Calculated properties

Formula	Space group	System	Theory	Remark	Result
PdSeBr	No. 12	cell parameters taken from PdSBr	HSE06	-	calculated band gap 1.4 eV
LaMnP2	R-3m	-	PET-OMat-S (machine-learned potential)	-	shear modulus (VRH average) 42.60 GPa; aggregate Young's modulus Y (VRH) 114.5 GPa; C11 178.0 GPa; C12 77.99 GPa; C13 94.71 GPa; C33 220.1 GPa
Cd3Hg2SSe4	No. 160	+1% [0001] uniaxial strain	Stillinger-Weber (force field)	-	elastic strain energy 0.672 meV per atom; longitudinal stress in uniaxial tension (+) or compression (−) 0.794 GPa
Hf2TiPd4P4	No. 6	-1.5% [001] uniaxial strain	GAM	-	average volume per atom 16 A^3/atom
KCN	No. 160	-	r2SCAN	-	calculated band gap 5.5 eV
Hf3Ge2SiN8	No. 160	-	SevenNet-0 (machine-learned potential)	-	formation energy from the elements -0.9 eV per atom
FeGa	No. 221	-	PET-OMat-S (machine-learned potential)	-	formation energy from the elements 0.0 eV per atom
Ga2AlAs3	No. 36	Cmc21 configuration, 44% heteroatomic pairs	PBEsol	-	energy difference ΔE with respect to the Cmc21 arrangement having 33% dissimilar-atom pairs 0.617 meV per atom
CoNi5Al	No. 107	-	OFR2	doubtful: it includes the strain energy of another functional's geometry	formation energy from the elements -0.1 eV per atom
BaCoO2	No. 129	-	r2SCAN	not the ground state	mass density 6.378 g/cm^3; ⟨d_NN⟩ 2.155 Å; lattice parameter along the a axis 3.914 Å; c-axis lattice parameter 7.758 Å; mean distance d_avg of the 5 nearest atoms from the Co site 2.057 Å
KBiSTe	No. 160	-	r2SCAN	-	lowest zone-center optical phonon frequency (negative if imaginary) 59.48 cm-1
K5CuO2Te	P4/mmm	-	HSE06	-	calculated minimum direct band gap 2.640 eV
Na6CrS4	No. 186	-	r2SCAN	-	magnetic moment 0.4 μB/atom
Ti4Ga3Al	Pmm2	on the lattice of Zr4Ga3Al	PBEsol	-	bulk modulus B_0 51 GPa
C10H15N3O8	No. 1	-	r²SCAN+D3(BJ)	-	calculated band gap 4.7 eV
NiRu	No. 221	cell parameters taken from NiCu	revTPSS	-	magnetic moment 0.0 μB/atom